Computed values

Formula; System; Theory; Remark; Result
non-crystalline silicon oxycarbide containing 9 atom % C but no H (simulation cell Si₄₂C₁₀O₆₄); reaction Si-C + HBr → Si-Br + H-C of one molecule with one Si-C bond, at one 1.85 Å bond picked as typical, with the attacked Si bonded to 3 O and 1 C, and the leaving C to 4 Si at angles of 106°, 114° and 122° to the bond, at the transition state; r²SCAN+rVV10; "the glass is a bond-switching model; the highest of 3 saddles; a higher saddle may lie on the way; the search may have missed a lower form"; "distance between the attacked Si and the leaving C 1.99 Å; distance between the attacked Si and the Br of the molecule 3.18 Å; r(Br_mol···H_transferred) 4.48 Å; interatomic distance between the departing C and the migrating H 1.11 Å"
amorphous carbon-doped silicon oxide (SiCOH) with a methyl/Si molar ratio of unity (represented by Si₂₂C₂₂O₃₃H₆₆); reaction Si-CH3 + CH3OH → Si-OCH3 + CH4 of one molecule with one Si-CH3 bond, at one 1.84 Å bond picked for a low transition state, with the attacked Si bonded to 3 O and 1 C, and the leaving C to 3 H and 1 Si at angles of 111°, 111° and 112° to the bond, with the molecule beside it, before it reacts; r²SCAN+rVV10; the glass is a bond-switching model; "distance between the attacked Si and the leaving C 1.83 Å; distance between the attacked Si and the O of the molecule 4.07 Å; r(O_mol···H_transferred) 0.97 Å; interatomic distance between the departing C and the migrating H 3.46 Å"
organosilicate glass (SiCOH) with CH2 as a quarter of its bridges (modelled as Si32C16O48H32); reaction Si-C + HBr → Si-Br + H-C of one molecule with one Si-C bond, at one 1.87 Å bond picked for a low transition state, with the attacked Si bonded to 2 O and 2 C, and the leaving C to 2 H and 2 Si at angles of 109°, 110° and 111° to the bond, at the transition state; r²SCAN+rVV10; "the glass is a bond-switching model; the highest of 2 saddles"; "distance between the attacked Si and the leaving C 2.68 Å; distance between the attacked Si and the Br of the molecule 3.20 Å; r(Br_mol···H_transferred) 2.90 Å; interatomic distance between the departing C and the migrating H 1.12 Å"